{"formula": "columbium (Nb)", "case": "Li_Nb center", "xc": "PBEsol", "remark": "a doubtful electronic state; this method missed its lab check", "isotropic elastic dipole (positive for lattice expansion) [eV]": -3.3}